Simulation summary

When the dissociation step *Co(CO)(NO) → *Co(NO) + *CO on the (110) facet of CoAl terminated by both Al and Co is calculated with harmonic transition-state theory on r2SCAN+rVV10//rev-vdW-DF2 (remark: the same calculation in rev-vdW-DF2 missed its lab check on barriers; the energy of spin polarization is rev-vdW-DF2's; the slab's lower magnetic state isn't used), the log10 of the forward rate constant in s⁻¹ (200 °C) is 9.0, the log10 of the forward rate constant in s⁻¹ (300 °C) is 9.9, the log10 of the forward rate constant in s⁻¹ (400 °C) is 10.6 and the log10 of the backward rate constant in s⁻¹ (300 °C, per site at unit coverages) is 9.3. We ran hybrid DFT (HSE06) on a substitutional Mn impurity (MnGe) in diamond-cubic Ge (space group Fd-3m) (total magnetic moment 3 μB for q = 0 and 4 μB for q = -1) (remark: may be a broken-symmetry spin state; such barriers missed their lab check, and real ones can be far lower) and found that its Marcus capture barrier (electron capture at charge 0) is 1.84 eV and its Marcus capture barrier (hole capture at charge -1) is 0.12 eV. We ran RPBE//rev-vdW-DF2 on the dissociation of adsorbed CH3OH into adsorbed CH3O and H on Mo(321) and found that its activation barrier from the adsorbed reactant is 0.43 eV and its energy of the transition state relative to the gas-phase reactant is -0.03 eV. We ran harmonic transition-state theory on r2SCAN+rVV10//rev-vdW-DF2 on the dissociation of adsorbed CH3CH2CH2CH2 into adsorbed CH3CH2CH2CH and H on Ru(10-11) (remark: the same calculation in rev-vdW-DF2 missed its lab check on barriers) and found that its log10 of the forward rate constant in s⁻¹ (200 °C) is 9.8, its log10 of the forward rate constant in s⁻¹ (300 °C) is 10.4, its log10 of the forward rate constant in s⁻¹ (400 °C) is 10.8 and its log10 of the backward rate constant in s⁻¹ (300 °C, per site at unit coverages) is 5.4. We ran HSE06 ΔSCF on r2SCAN+rVV10 geometries on an N atom (in C5H15N2Si; bonded to 2 C and Si; one of 2 alike) of the adsorbed product of the step N-H* + SiMe2(NMe2)2 → N-SiMe(NMe2)2* + CH4 on (0001)-oriented β-Si3N4 with surface concentrations of 6.0 × 10¹⁴ NH2/cm² and 6.0 × 10¹⁴ NH/cm² (at a coverage of 0.67/nm²) (remark: not checked against measurements; the product may have lower forms) and found that its core-level N 1s binding-energy shift (relative to N bonded to 2 C and Si in gaseous SiMe2(NMe2)2) is -1.18 eV. When interstitial N in α-quartz SiO2 (space group P3221) (charge -2, spin 1/2, about C1 symmetry, nucleus: O with 2 Si at 1.58 to 1.74 Å, 2.57 Å from the atom with the most spin) is calculated with hybrid DFT (HSE06) (remark: this charge is never the stable one), the principal ¹⁷O hyperfine value (smallest in size) is -0.53 MHz, the principal ¹⁷O hyperfine value (middle in size) is 3.43 MHz, the principal ¹⁷O hyperfine value (largest in size) is 3.53 MHz and the core-polarization part of the isotropic ¹⁷O hyperfine coupling is 0.70 MHz. We ran r2SCAN+rVV10 on a freestanding Hf0.5Zr0.5O2 membrane with (111) faces and 5 cation layers, derived from the monoclinic P21/c polymorph (layered Hf/Zr ordering, 1 adsorbed NH3 per face, 49 Å² surface cell) (remark: not checked against measurements; sensitive to the arrangement of H; the k-mesh can miss a band edge) and found that its ionisation energy (mean of both faces) is 6.01 eV, its electron affinity (mean of both faces) is 1.67 eV and its calculated band gap (counting any surface states) is 4.34 eV. When a N atom occupying an O lattice site adjacent to an O vacancy (NO–VO) in alpha-Al2O3 (charge 0, spin 1/2, about C1 symmetry, nucleus: Al with 5 O at 1.85 to 1.94 Å, with the most spin) is calculated with DD-PBE0 on HSE06 geometries (remark: the isotropic part lacks core polarization), the isotropic ²⁷Al hyperfine coupling a is 208 MHz and the axial ²⁷Al hyperfine coupling b (A∥ = a + 2b) is 16.3 MHz. When an N atom (in C8H25N4Sn; bonded to 2 C and Sn, and to Ga of the surface) of reacted Sn(NMe2)4 (turned into C8H25N4Sn (with H from the slab, on Ga and O)) on amorphous InGaZnO4 with 6.9 OH per nm² (coverage 0.86 per nm²) is calculated with r2SCAN ΔSCF on r2SCAN+rVV10 geometries (remark: not checked against measurements; one small patch, and a learned potential made the glass; the surface is metastable, as it has a lower form; other products may be lower), the core-level N 1s binding-energy shift (relative to N bonded to 2 C and Sn in gaseous Sn(NMe2)4) is 0.58 eV, the initial-state part of the N 1s shift (relative to N bonded to 2 C and Sn in gaseous Sn(NMe2)4) is 1.63 eV and the final-state (screening) part of the N 1s shift (relative to N bonded to 2 C and Sn in gaseous Sn(NMe2)4) is -1.05 eV. When the defect pair of copper and off-center sulfur, each replacing one aluminum atom, in Al (space group Fm-3m) (108-site cell, d_pair = 4.10 Å, site-to-site distance 4.88 Å, 2 host neighbors in common, CN(S–Al) = 3) is calculated with DFT (r2SCAN), the shortest S-Al distance is 2.38 Å and the displacement of S off the lattice site is 0.70 Å. When gaseous IrFCl3 (name: trichlorofluoroiridium) is calculated with ωB97M-V without VV10//ωB97X-D3(BJ) (remark: not checked against measurements), the mean static electronic polarizability is 14.0 Å³. We ran hybrid DFT (HSE06) on a Na atom occupying an Y lattice site (NaY) in YAl3N4 (space group Cm) (alloy with ordered site occupancies) (remark: this charge state isn't settled) and found that its distance from the Na atom to its nearest neighbour, N (charge -1) is 2.16 Å, its displacement of the Na atom from the lattice site (charge -1) is 0.17 Å, its distance from the Na atom to its nearest neighbour, N (charge -2) is 2.16 Å and its displacement of the Na atom from the lattice site (charge -2) is 0.05 Å. When solid Nb(C7H7)(C5H4Me) (C7H7 has SMILES C1=CC=C[CH-]C=C1) (molecular crystal, P21/c symmetry, primitive-cell Z = 4, hypothetical structure with the Ta analogue as template) is calculated with rev-vdW-DF2, the density is 1.684 g/cm³ and the lattice constant along the unique axis is 8.072 Å. When wurtzite AlN doped with 33.3% In on the cation sites ((0001) thin film, +1% epitaxial strain, one Al32In16N48 SQS supercell, lowest unconstrained path found for ferroelectric switching of 48 f.u.) is calculated with r2SCAN+rVV10, the volume per cation site (at the transition state) is 24.57 Å³, the c/a ratio (at the transition state) is 1.617 and the calculated band gap (at the transition state) is 2.09 eV. We ran LAK on r2SCAN geometries on a Ga atom (bonded to 4 O at 1.81 to 1.90 Å) in amorphous indium gallium zinc oxide with an atomic ratio of In:Ga:Zn = 1:2:1 (pristine, quenched model 2) (remark: such values missed their lab check; a learned potential made the glass) and found that its quadrupole coupling C_Q of ⁷¹Ga is 17.8 MHz. We ran scalar-relativistic PBE0 on an isolated pair of neutral He and In atoms (lowest electronic state found, head-on collision, by centre-of-mass energy) (remark: not checked against measurements) and found that its distance of closest approach (at 1 eV) is 1.856 Å, its distance of closest approach (at 3 eV) is 1.524 Å, its distance of closest approach (at 10 eV) is 1.201 Å, its distance of closest approach (at 30 eV) is 0.936 Å, its distance of closest approach (at 100 eV) is 0.660 Å and its distance of closest approach (at 300 eV) is 0.4521 Å.